DFT results

We ran transition-state theory on optB88-vdW//r2SCAN+rVV10 on the reaction O-[C5H15N2Si]* + MoO2Cl2 → O-MoOCl2(O[C5H15N2Si])* at a full inhibitor layer of tris(dimethylamino)(methyl)silane (bound by SiMe(NMe2)3 + H* → SiC5H15N2* + C2H7N; 1.4 per nm²), less one molecule per cell, on OH-terminated amorphous SiO2 (4.1 OH nm⁻²) (cell footprint 1.45 nm², gas pressure set to 10 Pa) (remark: not checked against measurements; one patch of a glass that a learned potential made; the slab has a lower form; with estimated vibrations) and found that its log10 of the first-order rate constant for reaction of the adsorbed species, in s⁻¹, at 400 °C is -3.4.
When the reaction GeH2C4H9* → GeH2* + H* + CH2C(CH3)2(g) (β-hydride elimination; the group's β H atom goes to a surface Si atom that is three or more bonds from its site) at the two atoms of one dimer (Si-GeH2C4H9 and Si-H) on otherwise clean Si(001)-2×1 (2.36 nm² cell) is calculated with r2SCAN+rVV10 (remark: not checked against measurements; a lower path may exist; the saddle covers only part of the step), the ΔE‡ (from the start of the path) is 0.89 eV, the Eb,rev referenced to the adsorbed products is 0.07 eV and the ΔE‡_overall, largest rise from any state to a subsequent one, desorption step included is 2.04 eV.
When GaEt3 adsorbed on bare Cu(111) (adsorbed without dissociation, 1.14/nm²) is calculated with rev-vdW-DF2 (remark: the same calculation in r2SCAN+rVV10 missed its lab check), the adsorption energy, defined as E(adsorbate/surface) − E(surface) − E(free adsorbate) is -0.94 eV.
When MoCl5 adsorbed on a full inhibitor layer of aniline (bound by aniline + OH* → C6H6N* + H2O; 4.2 per nm²), less one molecule per cell, on OH-terminated amorphous HfO2 (6.7 OH nm⁻²) (1.19 nm² supercell) is calculated with transition-state theory on HSE06-D3(BJ)//r2SCAN+rVV10 (remark: not checked against measurements; one patch of a glass that a learned potential made; with estimated vibrations), the Arrhenius parameter Ea of molecular desorption at 400 °C is 1.95 eV, the log10 of the first-order rate constant for molecular desorption in s⁻¹ at 250 °C is 0.6, the log10 of the first-order rate constant for molecular desorption in s⁻¹ at 400 °C is 4.8 and the log10 of the first-order rate constant for molecular desorption in s⁻¹ at 550 °C is 7.4.
We ran a collision-limit estimate on PBE0-D3(BJ) on the gas-phase reaction HfF2(OH)2 → HfF2(OH) + OH (remark: not checked against measurements) and found that its log10 of the upper-bound first-order rate constant (s⁻¹) in the high-pressure limit at 200 °C is -41.4, its log10 of the upper-bound first-order rate constant (s⁻¹) in the high-pressure limit at 300 °C is -31.2 and its log10 of the upper-bound first-order rate constant (s⁻¹) in the high-pressure limit at 400 °C is -24.0.
We ran r2SCAN+rVV10 on a gain peak (mostly the antisymmetric C-H stretch of CH3 bonded to Si) in the infrared difference spectrum (after less before, reacting groups only, field normal to the surface, 20 cm-1 line width) of the step Ge-H* + SiMe3(NMe2) → Ge-SiMe3* + HNMe2 on H-saturated Ge(100)-2×1 (two H per dimer, one on each Ge) (cell area 1.3 nm²) (remark: the product may have lower forms) and found that its harmonic vibrational frequency is 3087 cm⁻¹.
When gaseous Me2NNH2 (name: 1,1-dimethylhydrazine) is calculated with binary-encounter-Bethe (BEB) theory on Hartree-Fock orbitals with an ωB97M-V threshold (remark: not checked against measurements), the total electron ionization cross section at 70 eV is 10.2 Å², the total electron ionization cross section at 100 eV is 10.1 Å², the total electron ionization cross section at 200 eV is 8.15 Å², the total electron ionization cross section at 500 eV is 4.84 Å² and the total electron ionization cross section at 1000 eV is 2.94 Å².
When the acid dissociation [Cu(C3H3O4)(H2O)2] ⇌ [Cu(C3H2O4)(H2O)2]⁻ + H⁺ in water (ligand, in any protonation state: malonate) is calculated with PBE0-D3(BJ)/SMD//B3LYP-D4 with no outer waters and a literature proton hydration energy (remark: the same calculation in ωB97M-V/SMD missed its lab check; the method's mean absolute error on like measurements is 4.1 log units), the pKa (25 °C) is 10.6.